According to LAK on r²SCAN geometries, an H atom (of a hydroxyl; nearest O at 0.977 and 2.07 Å; its O has In at 2.07 Å (which has 6 O), In at 2.11 Å (6 O)) at an O vacancy holding two H (charge +2; as one H on metal and a hydroxyl; the missing O was bonded to 2 Ga and 2 Zn; nearest metals Ga at 1.8 Å, Ga at 1.9 Å, Zn at 2.6 Å, Zn at 3.4 Å and Zn at 3.6 Å) in low-density a-InGaZnO<sub>4</sub> model with ρ = 5.24 g·cm⁻³ (remark: such values missed their lab check, which had only other elements; a learned potential made the glass; includes a lasting rearrangement of the glass) has a ²H quadrupole coupling constant C_Q of 0.258 MHz and an EFG asymmetry parameter η of 0.08.
At the DFT (r2SCAN) level, an H atom (of a hydroxyl; nearest O at 0.986 and 1.78 Å; its O has In at 2.08 Å (which has 5 O), In at 2.26 Å (6 O), In at 2.59 Å (5 O)) at interstitial H (charge -1; as a hydroxyl; nearest metals In at 2.6 Å, In at 2.6 Å, In at 2.7 Å, Ga at 2.8 Å and In at 2.8 Å) in amorphous In-Ga-Zn oxide (In:Ga:Zn = 2:2:1) (remark: such values missed their lab check, which had only other elements; a learned potential made the glass; it may ionize in a larger cell; metals trap two of the electrons, and in HSE06 such forms are almost never as stable as charge +1) shows a ²H quadrupole coupling constant C_Q of 0.228 MHz and an EFG asymmetry parameter η of 0.06.
According to HSE06 on r²SCAN geometries, an H atom (neighbours In at 1.73 Å (which has 3 O), In at 2.26 Å (5 O); nearest O at 2.44 and 3.11 Å) at an O vacancy holding two H (charge 0; as two H on metals; the missing O was bonded to 4 In; nearest metals In at 2.1 Å, In at 2.2 Å, In at 2.6 Å, In at 2.6 Å and In at 3.3 Å) in amorphous phase of In-Ga-Zn-O with 4:2:3 cation stoichiometry (remark: such values missed their lab check, which had only other elements; a learned potential made the glass) has a ²H quadrupole coupling constant C_Q of 0.064 MHz and an EFG asymmetry parameter η of 0.16.
At the HSE06 on r²SCAN geometries level, an H atom (of a hydroxyl; nearest O at 0.987 and 1.84 Å; its O has In at 2.27 Å (which has 6 O), In at 2.27 Å (5 O), In at 2.40 Å (5 O)) at an O vacancy holding two H (charge +2; as one H on metal and a hydroxyl; the missing O was bonded to 3 In; nearest metals In at 1.9 Å, In at 2.1 Å, In at 2.3 Å, In at 3.1 Å and Ga at 3.3 Å) in amorphous phase of In-Ga-Zn-O with 2:1:1 cation stoichiometry (remark: such values missed their lab check, which had only other elements; a learned potential made the glass) shows a ²H quadrupole coupling constant C_Q of 0.227 MHz and an EFG asymmetry parameter η of 0.07.
According to LAK on r²SCAN geometries, an H atom (neighbours Ga at 1.66 Å (which has 3 O), In at 2.08 Å (5 O); nearest O at 2.67 and 2.81 Å) at an O vacancy holding one H (charge -1; as H on metal; the missing O was bonded to 1 In and 2 Ga; nearest metals Ga at 1.9 Å, Ga at 2.1 Å, In at 2.2 Å, In at 3.5 Å and Ga at 3.7 Å) in amorphous indium gallium oxide with an atomic In:Ga ratio of 1:1 (remark: such values missed their lab check, which had only other elements; a learned potential made the glass; metals trap two of the electrons, and in HSE06 such forms are almost never as stable as charge +1) has a ²H quadrupole coupling constant C_Q of 0.074 MHz and an EFG asymmetry parameter η of 0.12.
At the LAK on r²SCAN geometries level, an H atom (of a hydroxyl; nearest O at 0.994 and 1.82 Å; its O has In at 2.25 Å (which has 5 O), In at 2.27 Å (6 O), In at 2.34 Å (6 O)) at interstitial H (charge -1; as a hydroxyl; nearest metals Zn at 2.6 Å, In at 2.7 Å, In at 2.8 Å, Zn at 2.9 Å and Zn at 2.9 Å) in amorphous In-Zn oxide (In:Zn = 1:3) (remark: such values missed their lab check, which had only other elements; a learned potential made the glass; it may ionize in a larger cell; metals trap two of the electrons, and in HSE06 such forms are almost never as stable as charge +1) shows a ²H quadrupole coupling constant C_Q of 0.210 MHz and an EFG asymmetry parameter η of 0.03.
According to HSE06 on r²SCAN geometries, an H atom (neighbours Zn at 1.63 Å (which has 3 O), Zn at 1.67 Å (3 O); nearest O at 2.76 and 2.80 Å) at an O vacancy holding one H (charge +1; as H on metal; the missing O was bonded to 4 Zn; nearest metals Zn at 1.7 Å, Zn at 2.1 Å, Zn at 2.7 Å, Zn at 2.7 Å and Ga at 3.2 Å) in amorphous gallium zinc oxide with an atomic Ga:Zn ratio of 1:5 (remark: such values missed their lab check, which had only other elements; a learned potential made the glass) has a ²H quadrupole coupling constant C_Q of 0.052 MHz and an EFG asymmetry parameter η of 0.86.
At the HSE06 on r²SCAN geometries level, an H atom (of a hydroxyl; nearest O at 0.980 and 2.00 Å; its O has Zn at 1.94 Å (which has 4 O), In at 2.23 Å (6 O), Ga at 2.33 Å (5 O)) at interstitial H (charge -1; as a hydroxyl; nearest metals Zn at 2.5 Å, Ga at 2.9 Å, In at 2.9 Å, Ga at 2.9 Å and In at 3.0 Å) in amorphous phase of In-Ga-Zn-O with 3:1:2 cation stoichiometry (remark: such values missed their lab check, which had only other elements; a learned potential made the glass; it may ionize in a larger cell; metals trap two of the electrons, and in HSE06 such forms are almost never as stable as charge +1) shows a ²H quadrupole coupling constant C_Q of 0.253 MHz and an EFG asymmetry parameter η of 0.01.